r2SCAN+rVV10 gives Ag3VSe3S [R3m] a mean onsite force constant of the silver atoms of 77 N/m, a mean onsite force constant of the vanadium atoms of 250 N/m, a mean onsite force constant of the selenium atoms of 134 N/m and a mean onsite force constant of the sulfur atoms of 153 N/m.

r2SCAN+rVV10 gives Sr5CaS6 [C2/m] a mean onsite force constant of the strontium atoms of 91 N/m, a mean onsite force constant of the calcium atoms of 72 N/m and a mean onsite force constant of the sulfur atoms of 84 N/m.

r2SCAN+rVV10 predicts that C8H10FeO4 [P-1] has a mean onsite force constant of the iron atoms of 198 N/m, a mean onsite force constant of the hydrogen atoms of 224 N/m, a mean onsite force constant of the carbon atoms of 806 N/m and a mean onsite force constant of the oxygen atoms of 411 N/m.

DFT (r2SCAN) predicts that Ca4N2S [Cmcm] has a mean onsite force constant of the calcium atoms of 115 N/m, a mean onsite force constant of the nitrogen atoms of 107 N/m and a mean onsite force constant of the sulfur atoms of 92 N/m.

r2SCAN+U predicts that Bi2ZnMnO6 [R3] has a mean onsite force constant of the bismuth atoms of 168 N/m, a mean onsite force constant of the zinc atoms of 143 N/m, a mean onsite force constant of the manganese atoms of 420 N/m and a mean onsite force constant of the oxygen atoms of 162 N/m.

DFT (r2SCAN) predicts that Nb3Se4 [P6_3/m] has a mean onsite force constant of the niobium atoms of 208 N/m and a mean onsite force constant of the selenium atoms of 160 N/m.

DFT (r2SCAN) gives Tb3GaO6 [Cmc2_1] a mean onsite force constant of the terbium atoms of 246 N/m, a mean onsite force constant of the gallium atoms of 363 N/m and a mean onsite force constant of the oxygen atoms of 191 N/m.

r2SCAN+rVV10 gives t-BaSnF4 a mean onsite force constant of the barium atoms of 104 N/m, a mean onsite force constant of the tin atoms of 176 N/m and a mean onsite force constant of the fluorine atoms of 75 N/m.

DFT (r2SCAN) gives CaAgAsO4 [Cmcm] a mean onsite force constant of the silver atoms of 61 N/m, a mean onsite force constant of the calcium atoms of 126 N/m, a mean onsite force constant of the arsenic atoms of 760 N/m and a mean onsite force constant of the oxygen atoms of 241 N/m.

r2SCAN+U+rVV10 gives MnMo2O8 [P-1] a mean onsite force constant of the manganese atoms of 455 N/m, a mean onsite force constant of the molybdenum atoms of 774 N/m and a mean onsite force constant of the oxygen atoms of 273 N/m.

r2SCAN+U predicts that CrVO5 [Pnma] has a mean onsite force constant of the chromium atoms of 949 N/m, a mean onsite force constant of the vanadium atoms of 408 N/m and a mean onsite force constant of the oxygen atoms of 262 N/m.

DFT (r2SCAN) gives Li3Ca2USe6 [C2/m] a mean onsite force constant of the lithium atoms of 15 N/m, a mean onsite force constant of the calcium atoms of 85 N/m, a mean onsite force constant of the uranium atoms of 237 N/m and a mean onsite force constant of the selenium atoms of 86 N/m.

DFT (r2SCAN) predicts that Mg2RuH4 [Cmcm] has a mean onsite force constant of the magnesium atoms of 97 N/m, a mean onsite force constant of the ruthenium atoms of 428 N/m and a mean onsite force constant of the hydrogen atoms of 85 N/m.

DFT (r2SCAN) predicts that CdZnS2 [Cm] has a mean onsite force constant of the cadmium atoms of 101 N/m, a mean onsite force constant of the zinc atoms of 103 N/m and a mean onsite force constant of the sulfur atoms of 139 N/m.

r2SCAN+rVV10 gives Cs2BaThS4 [P2/m] a mean onsite force constant of the cesium atoms of 30 N/m, a mean onsite force constant of the barium atoms of 88 N/m, a mean onsite force constant of the thorium atoms of 173 N/m and a mean onsite force constant of the sulfur atoms of 75 N/m.

r2SCAN+U+rVV10 predicts that MnRe2O8 [C2/m] has a mean onsite force constant of the manganese atoms of 133 N/m, a mean onsite force constant of the rhenium atoms of 1250 N/m and a mean onsite force constant of the oxygen atoms of 311 N/m.

DFT (r2SCAN) gives CuIn2S4 [I-4] a mean onsite force constant of the copper atoms of 88 N/m, a mean onsite force constant of the indium atoms of 144 N/m and a mean onsite force constant of the sulfur atoms of 118 N/m.

DFT (r2SCAN) predicts that Ba2RhNbO6 [Fm-3m] has a mean onsite force constant of the barium atoms of 120 N/m, a mean onsite force constant of the rhodium atoms of 425 N/m, a mean onsite force constant of the niobium atoms of 438 N/m and a mean onsite force constant of the oxygen atoms of 189 N/m.

DFT (r2SCAN) gives Mg2Ta2O7 [P-1] a mean onsite force constant of the magnesium atoms of 186 N/m, a mean onsite force constant of the tantalum atoms of 574 N/m and a mean onsite force constant of the oxygen atoms of 249 N/m.

DFT (r2SCAN) gives Al2(Se2O5)(SeO3)2 [Pc] a mean onsite force constant of the aluminum atoms of 295 N/m, a mean onsite force constant of the selenium atoms of 534 N/m and a mean onsite force constant of the oxygen atoms of 265 N/m.

DFT (r2SCAN) predicts that KCr5S8 [C2/m] has a mean onsite force constant of the potassium atoms of 18 N/m, a mean onsite force constant of the chromium atoms of 182 N/m and a mean onsite force constant of the sulfur atoms of 146 N/m.

r2SCAN+U+rVV10 predicts that MoOCl3 [P21/c] has a mean onsite force constant of the molybdenum atoms of 538 N/m, a mean onsite force constant of the oxygen atoms of 322 N/m and a mean onsite force constant of the chlorine atoms of 102 N/m.

DFT (r2SCAN) predicts that InB4O7 [Pmn2_1] has a mean onsite force constant of the indium atoms of 105 N/m, a mean onsite force constant of the boron atoms of 494 N/m and a mean onsite force constant of the oxygen atoms of 414 N/m.

DFT (r2SCAN) gives Pd3Te2 [Cmcm] a mean onsite force constant of the palladium atoms of 70 N/m and a mean onsite force constant of the tellurium atoms of 102 N/m.